Calculations on zinc-blende ZnTe with r2SCAN+rVV10 yield a lattice thermal conductivity along a at 300 K by the Boltzmann equation in r2SCAN of 20.51 W/(m K), a lattice thermal conductivity along b at 300 K by the Boltzmann equation in r2SCAN of 20.51 W/(m K), a lattice thermal conductivity along c at 300 K by the Boltzmann equation in r2SCAN of 20.51 W/(m K), a free path beyond which half of the heat is carried at 300 K by the Boltzmann equation in r2SCAN of 466.6 nm, a mean lattice thermal conductivity with one isotope of each element at 300 K by the Boltzmann equation in r2SCAN of 21.43 W/(m K) and a share of the heat-carrying phonons' scattering that is by four-phonon collisions at 300 K by the Boltzmann equation in r2SCAN of 26.6 %. As measured, ZnTe (F-43m) has a thermal conductivity of 0.18 W/(cm K) (300 K, lattice part).

With r2SCAN+rVV10, we obtain for HgAl2S4 (space group Fd-3m) a lattice thermal conductivity along a at 300 K by the Boltzmann equation in r2SCAN of 3.84 W/(m K), a lattice thermal conductivity along b at 300 K by the Boltzmann equation in r2SCAN of 3.84 W/(m K), a lattice thermal conductivity along c at 300 K by the Boltzmann equation in r2SCAN of 3.84 W/(m K), a free path beyond which half of the heat is carried at 300 K by the Boltzmann equation in r2SCAN of 11.4 nm, a mean lattice thermal conductivity with one isotope of each element at 300 K by the Boltzmann equation in r2SCAN of 3.87 W/(m K) and a share of the heat-carrying phonons' scattering that is by four-phonon collisions at 300 K by the Boltzmann equation in r2SCAN of 9.0 %.

Calculations on strontium ruthenium oxide (SrRuO$_{4}$) (space group I4$_{1}$/a) with r2SCAN (remark: without scattering by spins) yield a lattice thermal conductivity along a at 300 K by the Boltzmann equation in r2SCAN of 1.86 W/(m K), a lattice thermal conductivity along b at 300 K by the Boltzmann equation in r2SCAN of 1.86 W/(m K), a lattice thermal conductivity along c at 300 K by the Boltzmann equation in r2SCAN of 1.58 W/(m K), a mean lattice thermal conductivity with one isotope of each element at 300 K by the Boltzmann equation in r2SCAN of 1.77 W/(m K) and a lattice thermal conductivity in its best direction at 300 K by the Boltzmann equation in r2SCAN of 1.86 W/(m K).

Calculations on Bi$_{2}$OS$_{2}$ (space group P4/nmm) with r2SCAN+rVV10 yield a lattice thermal conductivity along a at 300 K by the Boltzmann equation in r2SCAN of 3.90 W/(m K), a lattice thermal conductivity along b at 300 K by the Boltzmann equation in r2SCAN of 3.90 W/(m K), a lattice thermal conductivity along c at 300 K by the Boltzmann equation in r2SCAN of 0.95 W/(m K), a free path beyond which half of the heat is carried at 300 K by the Boltzmann equation in r2SCAN of 9.5 nm, a mean lattice thermal conductivity with one isotope of each element at 300 K by the Boltzmann equation in r2SCAN of 2.92 W/(m K) and a share of the heat-carrying phonons' scattering that is by four-phonon collisions at 300 K by the Boltzmann equation in r2SCAN of 9.5 %.